Fe2Si (iron silicide) (P-3m1), (0001) surface; DFT-r2SCAN (remark: on (0001), next to Fe); NH3 dissociation barrier relative to the adsorbed molecule at the r2SCAN level 1.45 eV; ΔE‡_diss from NH3(g) (r²SCAN) 0.40 eV; DFT-r2SCAN energy of side-by-side NH3 dissociation products -0.29 eV; transition-state (TS) energy for NH3 splitting at the r2SCAN level 0.404 eV
Re-Fe compound Re3Fe (I4/mmm), (112) surface; DFT-r2SCAN (remark: on (112), next to Re); NH3 dissociation barrier relative to the adsorbed molecule at the r2SCAN level 1.00 eV; DFT-r2SCAN energy of side-by-side NH3 dissociation products -1.80 eV; transition-state (TS) energy for NH3 splitting at the r2SCAN level -0.1 eV
Ba2CuGa (R3m), (0001) surface; DFT-r2SCAN (remark: on (0001), next to Ba); NH3 dissociation barrier relative to the adsorbed molecule at the r2SCAN level 0.87 eV; ΔE‡_diss from NH3(g) (r²SCAN) 0.39 eV; transition-state (TS) energy for NH3 splitting at the r2SCAN level 0.395 eV
Fe-Co-Al compound FeCo6Al5 (Cmmm), (010) surface; DFT-r2SCAN (remark: on (010), N next to Al and Co, H to Co); NH3 dissociation barrier relative to the adsorbed molecule at the r2SCAN level 1.06 eV; ΔE‡_diss from NH3(g) (r²SCAN) 0.44 eV; DFT-r2SCAN energy of side-by-side NH3 dissociation products -0.90 eV; transition-state (TS) energy for NH3 splitting at the r2SCAN level 0.436 eV
C40 NbSi2 (11-21); DFT-r2SCAN (remark: on (11−21), N next to Nb, H to Nb and Si); NH3 dissociation barrier relative to the adsorbed molecule at the r2SCAN level 1.28 eV; DFT-r2SCAN energy of side-by-side NH3 dissociation products -0.92 eV; transition-state (TS) energy for NH3 splitting at the r2SCAN level -0.098 eV
Hf4Co7Ge6 (Im-3m), (211) surface; DFT-r2SCAN (remark: on (211), N next to Hf, H to Co and Hf); NH3 dissociation barrier relative to the adsorbed molecule at the r2SCAN level 0.72 eV; DFT-r2SCAN energy of side-by-side NH3 dissociation products -1.87 eV; transition-state (TS) energy for NH3 splitting at the r2SCAN level -0.749 eV
Sc2AsS (10-14) (R-3m); DFT-r2SCAN (remark: on (10−14), N next to Sc, H to As and Sc); NH3 dissociation barrier relative to the adsorbed molecule at the r2SCAN level 1.60 eV; ΔE‡_diss from NH3(g) (r²SCAN) 0.66 eV; DFT-r2SCAN energy of side-by-side NH3 dissociation products 0.60 eV; transition-state (TS) energy for NH3 splitting at the r2SCAN level 0.662 eV
ScZr4N4 (I4/m), (310) surface; DFT-r2SCAN (remark: on (310), N next to Zr, H to Sc and Zr); NH3 dissociation barrier relative to the adsorbed molecule at the r2SCAN level 0.79 eV; transition-state (TS) energy for NH3 splitting at the r2SCAN level -0.119 eV
SrGaGe (strontium gallium germanide) (P6_3/mmc), (10-14) surface; DFT-r2SCAN (remark: on (10−14), N next to Sr, H to Ge and Sr); NH3 dissociation barrier relative to the adsorbed molecule at the r2SCAN level 1.05 eV; ΔE‡_diss from NH3(g) (r²SCAN) 0.25 eV; transition-state (TS) energy for NH3 splitting at the r2SCAN level 0.253 eV
Sc8Te (scandium telluride) (I4/mmm), (110) surface; DFT-r2SCAN (remark: on the Sc2Te side of (110), next to Sc); NH3 dissociation barrier relative to the adsorbed molecule at the r2SCAN level 0.66 eV; DFT-r2SCAN energy of side-by-side NH3 dissociation products -2.91 eV; transition-state (TS) energy for NH3 splitting at the r2SCAN level -0.315 eV
Ca-Ni-Al compound CaNiAl4 (Cmcm), (010) surface; DFT-r2SCAN (remark: on (010), next to Al); NH3 dissociation barrier relative to the adsorbed molecule at the r2SCAN level 0.65 eV; transition-state (TS) energy for NH3 splitting at the r2SCAN level -0.209 eV
Ti5Te4 (titanium telluride) (I4/m), (110) surface; DFT-r2SCAN (remark: on (110), N next to Ti, H to Te and Ti); NH3 dissociation barrier relative to the adsorbed molecule at the r2SCAN level 2.08 eV; ΔE‡_diss from NH3(g) (r²SCAN) 1.01 eV; transition-state (TS) energy for NH3 splitting at the r2SCAN level 1.011 eV
Sr-Cu-Ga compound SrCu2Ga (R-3m), (0001) surface; DFT-r2SCAN (remark: on the Sr side of (0001), next to Sr); NH3 dissociation barrier relative to the adsorbed molecule at the r2SCAN level 0.89 eV; ΔE‡_diss from NH3(g) (r²SCAN) 0.25 eV; DFT-r2SCAN energy of side-by-side NH3 dissociation products -2.00 eV; transition-state (TS) energy for NH3 splitting at the r2SCAN level 0.251 eV
Y4ZrN5 (I4/m), (001) surface; DFT-r2SCAN (remark: on (001), nearest to N and Y); NH3 dissociation barrier relative to the adsorbed molecule at the r2SCAN level 0.45 eV; DFT-r2SCAN energy of side-by-side NH3 dissociation products -0.83 eV; transition-state (TS) energy for NH3 splitting at the r2SCAN level -0.227 eV
Th-Hg compound ThHg3 (P6_3/mmc), (0001) surface; DFT-r2SCAN (remark: on (0001), N next to Th, H to Hg and Th); NH3 dissociation barrier relative to the adsorbed molecule at the r2SCAN level 1.01 eV; transition-state (TS) energy for NH3 splitting at the r2SCAN level -0.148 eV; DFT-r2SCAN energy of side-by-side NH3 dissociation products -1.07 eV
Na-Cu-Zn-Ga compound NaCuZnGa3 (C2/m), (010) surface; DFT-r2SCAN (remark: on the NaGa side of (010), N next to Na, H to Ga and Na); NH3 dissociation barrier relative to the adsorbed molecule at the r2SCAN level 1.31 eV; ΔE‡_diss from NH3(g) (r²SCAN) 0.79 eV; DFT-r2SCAN energy of side-by-side NH3 dissociation products 0.04 eV; transition-state (TS) energy for NH3 splitting at the r2SCAN level 0.79 eV
Ni-Cu-Zn compound Ni3Cu4Zn (C2/m), (31-1) surface; DFT-r2SCAN (remark: on (31−1), next to Ni); NH3 dissociation barrier relative to the adsorbed molecule at the r2SCAN level 1.21 eV; ΔE‡_diss from NH3(g) (r²SCAN) 0.29 eV; transition-state (TS) energy for NH3 splitting at the r2SCAN level 0.289 eV
ScTiO (scandium titanium oxide) (P4/nmm), (001) surface; DFT-r2SCAN (remark: on (001), next to Sc); NH3 dissociation barrier relative to the adsorbed molecule at the r2SCAN level 1.15 eV; ΔE‡_diss from NH3(g) (r²SCAN) 0.45 eV; DFT-r2SCAN energy of side-by-side NH3 dissociation products -1.75 eV; transition-state (TS) energy for NH3 splitting at the r2SCAN level 0.455 eV
Li-Tb-Sn compound Li4Tb3Sn4 (Immm), (011) surface; DFT-r2SCAN (remark: on (011), N next to Tb, H to Sn and Tb); NH3 dissociation barrier relative to the adsorbed molecule at the r2SCAN level 1.05 eV; transition-state (TS) energy for NH3 splitting at the r2SCAN level -0.05 eV
MgCoGe2 (Cmcm), (010) surface; DFT-r2SCAN (remark: on (010), N next to Mg, H to Ge); NH3 dissociation barrier relative to the adsorbed molecule at the r2SCAN level 1.34 eV; ΔE‡_diss from NH3(g) (r²SCAN) 0.22 eV; transition-state (TS) energy for NH3 splitting at the r2SCAN level 0.218 eV
Sc4Ni3Ga (R-3m), (11-20) surface; DFT-r2SCAN (remark: on (11−20), N next to Sc, H to Ni and Sc); NH3 dissociation barrier relative to the adsorbed molecule at the r2SCAN level 0.60 eV; DFT-r2SCAN energy of side-by-side NH3 dissociation products -2.52 eV; transition-state (TS) energy for NH3 splitting at the r2SCAN level -0.429 eV
Sr6Ga5N (strontium gallium nitride) (R-3c), (10-14) surface; DFT-r2SCAN (remark: on (10−14), next to Sr); NH3 dissociation barrier relative to the adsorbed molecule at the r2SCAN level 0.55 eV; transition-state (TS) energy for NH3 splitting at the r2SCAN level -0.197 eV
Ba-Cu-Ga compound BaCuGa (P2_13), (110) surface; DFT-r2SCAN (remark: on (110), N next to Ba, H to Ba and Ga); NH3 dissociation barrier relative to the adsorbed molecule at the r2SCAN level 0.81 eV; ΔE‡_diss from NH3(g) (r²SCAN) 0.16 eV; DFT-r2SCAN energy of side-by-side NH3 dissociation products -1.13 eV; transition-state (TS) energy for NH3 splitting at the r2SCAN level 0.162 eV
La2O (lanthanum oxide) (P4/mmm), (001) surface; DFT-r2SCAN (remark: on the LaO side of (001), next to La); NH3 dissociation barrier relative to the adsorbed molecule at the r2SCAN level 0.65 eV; DFT-r2SCAN energy of side-by-side NH3 dissociation products -1.96 eV; transition-state (TS) energy for NH3 splitting at the r2SCAN level -0.033 eV
Zr4SiC2 (130) (Cmcm); DFT-r2SCAN (remark: on (130), next to Zr); NH3 dissociation barrier relative to the adsorbed molecule at the r2SCAN level 0.43 eV; transition-state (TS) energy for NH3 splitting at the r2SCAN level -0.665 eV
Sc5Ge3 (scandium germanide) (P6_3/mcm), (0001) surface; DFT-r2SCAN (remark: on (0001), next to Sc); NH3 dissociation barrier relative to the adsorbed molecule at the r2SCAN level 0.79 eV; DFT-r2SCAN energy of side-by-side NH3 dissociation products -3.10 eV; transition-state (TS) energy for NH3 splitting at the r2SCAN level -0.393 eV
NbNiSi (Pnma), (210) surface; DFT-r2SCAN (remark: on (210), N next to Nb, H to Nb and Ni); NH3 dissociation barrier relative to the adsorbed molecule at the r2SCAN level 1.20 eV; DFT-r2SCAN energy of side-by-side NH3 dissociation products -1.51 eV; transition-state (TS) energy for NH3 splitting at the r2SCAN level -0.136 eV